With PBEsol on HSE06 geometries, we obtain for a substitutional copper atom (CuC) in cubic C (Fd-3m, No. 227) (charge 0, spin 3/2, about Td symmetry, nucleus: C with 4 C at 1.53 to 1.54 Å, 5.05 Å from the atom with the most spin, mean of 12 alike) a carbon-13 contact hyperfine coupling of 1.44 MHz, a ¹³C anisotropic hyperfine parameter b (A∥ = a + 2b) of 0.45 MHz and a net spin within the atom's Voronoi cell of 0.007 electrons.